With r2SCAN, we obtain for trigonal Co2IrSi5Ti (P3m1, trigonal) (+1% biaxial strain in the (0001) plane) an electronic density of states near the Fermi level (within about 0.2 eV) of 0.482 states/eV per atom, an elastic strain energy of 2.206 meV atom⁻¹ and an average in-plane stress (tensile positive) of 2.563 GPa.

With r2SCAN, we obtain for tetragonal Ag8Au (I4/mmm, tetragonal) (+1.5% biaxial strain in the (001) plane) an electronic density of states near the Fermi level (within about 0.2 eV) of 0.255 states/eV per atom, an elastic strain energy of 1.965 meV atom⁻¹ and an average in-plane stress (tensile positive) of 1.194 GPa.

Calculations on HfTaSnSe6 (P3m1) with r2SCAN+D3(BJ) yield an electronic density of states near the Fermi level (within about 0.2 eV) of 0.272 states/eV per atom.

With LDA, we obtain for monoclinic CaO2Ta (C2/m, monoclinic) an electronic density of states near the Fermi level (within about 0.2 eV) of 0.264 states/eV per atom and a mean Fermi velocity ⟨v_F⟩ of 6.264 10⁵ m/s.

Calculations on tetragonal AlCCrNi2 (P4/mmm, tetragonal) with r2SCAN yield an electronic density of states near the Fermi level (within about 0.2 eV) of 0.398 states/eV per atom, a spin polarisation of the electronic states near the Fermi level of -22.45 % and a maximum local spin moment of 1.427 Bohr magnetons.

With SOGGA11, we obtain for orthorhombic Au3Mn2Ni3 (Pmmm, orthorhombic) an electronic density of states near the Fermi level (within about 0.2 eV) of 0.371 states/eV per atom and a maximum local spin moment of 3.755 Bohr magnetons.

Calculations on Y2GeC (P63/mmc) with MS0 yield an electronic density of states near the Fermi level (within about 0.2 eV) of 0.184 states/eV per atom.

Calculations on tetragonal Ag2AuNi (P4/mmm, tetragonal) (at 4.5 GPa) with LDA (remark: doubtful: the average over energy may be far from the value at the Fermi level itself, and can even change the other way) yield an electronic density of states near the Fermi level (within about 0.2 eV) of 0.559 states/eV per atom.

With HSE06, we obtain for Ba2InSbP (P21/m) (at 0.5 GPa) an electronic density of states near the Fermi level (within about 0.2 eV) of 0.344 states/eV per atom.

With HSE06, we obtain for MnCu5 (Amm2) (remark: not the ground state) an electronic density of states near the Fermi level (within about 0.2 eV) of 0.238 states/eV per atom, a spin polarisation of the electronic states near the Fermi level of -6.21 % and a maximum local spin moment of 4.189 Bohr magnetons.

Calculations on rhombohedral CPd3 (R-3c, rhombohedral) (on the lattice of Ni3C) with PBEsol yield an electronic density of states near the Fermi level (within about 0.2 eV) of 0.405 states/eV per atom.

Calculations on Sr2CuAuIn4 (Amm2) with HSE06 (remark: doubtful) yield an electronic density of states near the Fermi level (within about 0.2 eV) of 0.285 states/eV per atom.

Calculations on Ca2Au4GaGe3 (P-4m2) (on the lattice of Ba2Au4GaGe3) with MS-B86bl yield an electronic density of states near the Fermi level (within about 0.2 eV) of 0.443 states/eV per atom.

Calculations on tetragonal AlOs4 (I4/m, tetragonal) with LDA yield an electronic density of states near the Fermi level (within about 0.2 eV) of 0.924 states/eV per atom.

Calculations on cubic NO3Sc4 (Pm-3m, cubic) with HSE06 yield an electronic density of states near the Fermi level (within about 0.2 eV) of 0.248 states/eV per atom, a G_VRH of 139.2 GPa, an isotropic Young's modulus in the Voigt–Reuss–Hill (VRH) scheme of 339.9 GPa, a c11 of 428.6 GPa, a c12 of 89.62 GPa and a c44 of 122.1 GPa.

Calculations on cubic Co2MgNb (Fm-3m, cubic) with LDA yield an electronic density of states near the Fermi level (within about 0.2 eV) of 1.005 states/eV per atom, a mean Fermi velocity ⟨v_F⟩ of 2.313 10⁵ m/s, a spin polarisation of the electronic states near the Fermi level of 7.85 % and a maximum local spin moment of 0.127 Bohr magnetons.

Calculations on Pt4AuZn3 (I4/mmm) with rev-vdW-DF2 yield an electronic density of states near the Fermi level (within about 0.2 eV) of 0.306 states/eV per atom.

With HSE06, we obtain for trigonal Cu2GeSb2Sr (P-3m1, trigonal) (+1% biaxial strain in the (0001) plane) an electronic density of states near the Fermi level (within about 0.2 eV) of 0.050 states/eV per atom, an elastic strain energy of 1.683 meV atom⁻¹ and an average in-plane stress (tensile positive) of 1.148 GPa.

Calculations on tetragonal GeTiY (P4/nmm, tetragonal) with r2SCAN+SOC yield an electronic density of states near the Fermi level (within about 0.2 eV) of 0.931 states/eV per atom.

With LDA, we obtain for cubic AlMnNb6 (Pm-3, cubic) an electronic density of states near the Fermi level (within about 0.2 eV) of 0.700 states/eV per atom.

With r2SCAN, we obtain for Mo3MnSn2C2 (P3m1) (on the lattice of Mo3MnGa2C2) an electronic density of states near the Fermi level (within about 0.2 eV) of 0.537 states/eV per atom, a spin polarisation of the electronic states near the Fermi level of -16.55 % and a maximum local spin moment of 1.872 Bohr magnetons.

Calculations on MgCdNi4Ga2 (Cmmm) with r2SCAN+rVV10 yield an electronic density of states near the Fermi level (within about 0.2 eV) of 0.572 states/eV per atom.

Calculations on NiPt3 (P4/mmm) with LDA (remark: not the ground state) yield an electronic density of states near the Fermi level (within about 0.2 eV) of 1.837 states/eV per atom, a mean Fermi velocity ⟨v_F⟩ of 3.041 10⁵ m/s, a spin polarisation of the electronic states near the Fermi level of -13.28 % and a maximum local spin moment of 0.431 Bohr magnetons.

With PBEsol, we obtain for orthorhombic Al3Co4Ge (Pmmm, orthorhombic) an electronic density of states near the Fermi level (within about 0.2 eV) of 0.525 states/eV per atom, a spin polarisation of the electronic states near the Fermi level of 46.53 %, a maximum local spin moment of 0.429 Bohr magnetons, a magnetocrystalline anisotropy energy (MAE, easy axis positive) of -0.001 meV atom⁻¹, a magnetocrystalline anisotropy energy density (positive for an easy axis) of -0.011 MJ/m³ and an orbital magnetic moment μ_L of the most magnetic species of 0.014 Bohr magnetons.